rev-vdW-DF2//r2SCAN+rVV10 gives the reaction W(CO)6 → W(CO)5* + CO* (dissociative adsorption) on bare Co(0001) (0.84 nm² cell) (remark: not checked against measurements) a reactant adsorption energy (negative if bound) of -2.45 eV, an energy of reaction, from isolated reactants to product of -2.56 eV and a product energy referenced to the separated reactants, at the energetically preferred site found of -2.78 eV.